formula & space group & case & functional & remark & result \\
\hline
orthorhombic Bi2CrO6 & Aea2 & - & r²SCAN & - & mean vibrational wavenumber of the Bi sublattice 90 1/cm; mean vibrational wavenumber of the Cr sublattice 427 1/cm; mean vibrational wavenumber of the O sublattice 386 1/cm \\
monoclinic Cu2CdSiSe3S & Cm & n-type carriers & r2SCAN with spin–orbit coupling & The undoped crystal's own electrons and holes change the coefficient by 10 μV/K or more up to 10¹⁸ per cm³ at 900 K, and the second set's often at heavier doping and lower temperature too. Those values hang on the gap, and on giving electrons and holes the same relaxation time. r2SCAN usually makes a gap too narrow. HSE06 gives these bands a gap of 1.64 eV & max. power factor/τ (T = 300 K) 1.5 ×10¹⁰ W/(m K² s); max. power factor/τ (T = 600 K) 4.0 ×10¹⁰ W/(m K² s); max. power factor/τ (T = 900 K) 11 ×10¹⁰ W/(m K² s) \\
Ga2SiS & I-42d & - & r²SCAN & - & rms atomic displacement of gallium per Cartesian direction at 298 K 0.098 Å; rms atomic displacement of silicon per Cartesian direction at 298 K 0.091 Å; rms atomic displacement of sulfur per Cartesian direction at 298 K 0.088 Å \\
cubic ErPdSb & F-43m & - & r2SCAN with spin–orbit coupling & The undoped crystal's own electrons and holes change the coefficient by 10 μV/K or more up to 10¹⁸ per cm³ at 300 K, up to 10¹⁹ at 600 K and up to 10²⁰ at 900 K, and the second set's often at heavier doping and lower temperature too. Those values hang on the gap, and on giving electrons and holes the same relaxation time. In the DFT code and without spin-orbit coupling, HSE06 gives these bands a gap of 0.43 eV & undoped conductivity σ divided by scattering time τ at 300 K 0.067 ×10¹⁸ per Ω m s; undoped conductivity σ divided by scattering time τ at 600 K 1.3 ×10¹⁸ per Ω m s; undoped conductivity σ divided by scattering time τ at 900 K 4.3 ×10¹⁸ per Ω m s \\